Simulation summary

wurtzite gallium mononitride, Mn substituting for Ga next to Be in an interstitial position (Mn_Ga–Be_i), charge +1, spin 5/2, about Cs symmetry, nucleus: Mn with 4 N at 1.97 to 2.18 Å and 1 Be at 2.28 Å, part of the defect and with the most spin by HSE06 (remark: transition-metal guests' couplings missed their lab check; the orbital term is left out, and may be large) => isotropic ⁵⁵Mn hyperfine coupling a -56.8 MHz, axial ⁵⁵Mn hyperfine coupling b (A∥ = a + 2b) -2.19 MHz
N in a subsurface interstitial site of stepped Ru(10-15), the most weakly bound atom of an adsorbed layer of 4.9 N atoms/nm² (5 per cell), with the others left on the surface, most stable site 2.15 to 4.3 Å deep by rev-vdW-DF2 => height of N above the clean surface's top atoms -4.44 Å, distance from N to the nearest Ru 1.86 Å, distance from N to the nearest other N of the layer 5.47 Å, Bader charge of N -0.91 e
cubic titanium(III) nitride in Fm-3m, Ni_Ti at the (111) CTB with a cation twin plane by r2SCAN => magnetic moment of Ni (far from the fault) 1.45 μB
amorphous In-Ga-O with In:Ga = 3:1, In atom (bonded to 6 O; 3.76 Å from the defect) at an O vacancy holding two H (charge +2; as one H on metal and a hydroxyl; the missing O was bonded to 4 In; nearest metals In at 2.2 Å, In at 2.2 Å, In at 2.2 Å, In at 2.7 Å and In at 3.8 Å) by r2SCAN (remark: such values missed their lab check, which had only other elements; a learned potential made the glass) => quadrupole coupling C_Q of ¹¹⁵In -364 MHz, field-gradient asymmetry η 0.48
cubic aluminium arsenide in F-43m, in tension along [210], other stresses relaxed by r2SCAN => distance between the Al-As neighbours that the load stretches most (at 0% tensile strain) 2.457 Å, distance between the Al-As neighbours that the load stretches most (at 1% tensile strain) 2.464 Å, distance between the Al-As neighbours that the load stretches most (at 2.5% tensile strain) 2.474 Å, distance between the Al-As neighbours that the load stretches most (at 5% tensile strain) 2.493 Å, distance between the Al-As neighbours that the load stretches most (at 7.5% tensile strain) 2.514 Å, distance between the Al-As neighbours that the load stretches most (at 10% tensile strain) 2.539 Å
β-ZrF4(100), reaction Zr* + 4 F* + 2 Htfac(g) → Zr vacancy + ZrF2(tfac)2(g) + 2 HF(g) (tfac = trifluoroacetylacetonate) at a top Zr atom (originally bonded to 6 F), 1.54 nm² cell by RPBE//r2SCAN+rVV10 (remark: r2SCAN+rVV10 missed its lab check on which materials etch) => overall reaction energy per atom removed 1.09 eV
P substituting for Ni at the Σ7 (321)[-111] symmetric tilt grain boundary in CsCl-type NiAl, substituting for Ni on the boundary plane, one solute atom per 0.92 nm² by r2SCAN (remark: not checked against measurements; the solute relaxes over 1 Å off that site) => segregation energy from a substitutional site in bulk NiAl (negative if bound) -1.19 eV
clean Ni(111), ordered monolayer of the carboxylic acid C5H10O2 (R-COOH → RCOO* + ½ H2, R = butyl) by optB88-vdW on rev-vdW-DF2 geometries (remark: this kind of calculation missed its lab check) => packing density with the lowest energy per molecule (out of 3.85, 4.81 and 5.5) 4.81 molecules/nm²
reaction Co(tmeda)Cl2* → Co(tmeda)Cl* + Cl* on Si-terminated CoSi2(111) precovered with 16.1 Si per nm², 1.49 nm² cell, tmeda: tetramethylethylenediamine by rev-vdW-DF2 (remark: this method missed its lab check on clean surfaces' barriers; no saddle, as the path falls straight to the products; a reactant or product has no intact minimum) => energy of the proposed path's top relative to the gas-phase reactant -2.07 eV
a free-standing (011) film of 12 cation layers cut from polar orthorhombic (Pca21) ZrO2, polar axis c, with 3 H2O taken up on each face and 1 × (H⁺ taken off on the positive face and H⁺ added on the negative face) per 38 Å² cell by PBEsol on r2SCAN+rVV10 geometries (remark: not checked against measurements; some molecules are loosely bound and turn easily; sensitive to the arrangement of H) => vacuum level at the polarization's positive face minus that at its negative face -0.62 eV
OH- and H-passivated Si(100)-2×1 (one of each per dimer, OH lining one side of the row and H the other), O atom (in C4H12O4Ti; bonded to C and Ti; one of 2 alike) of reacted Ti(OMe)4 (turned into C4H13O5Ti (with OH from the slab, on Si)), coverage 0.85 per nm² by r2SCAN ΔSCF on r2SCAN+rVV10 geometries (remark: not checked against measurements; the surface is metastable, as it has a lower form; other products may be lower) => core-level O 1s binding-energy shift (relative to O bonded to C and Ti in gaseous Ti(OMe)4) -0.67 eV, initial-state part of the O 1s shift (relative to O bonded to C and Ti in gaseous Ti(OMe)4) 0.53 eV, final-state (screening) part of the O 1s shift (relative to O bonded to C and Ti in gaseous Ti(OMe)4) -1.20 eV
reactant complex of the gas-phase abstraction Ta((CH3)3CN)(N(CH3)2)3 + OH → Ta(CH3C(CH2)(CH3)N)(N(CH3)2)3 + H2O, doublet by r2SCAN-D4//ωB97X-D3(BJ) (remark: not checked against measurements) => enthalpy at 298 K relative to the separated reactants -235.2 kJ/mol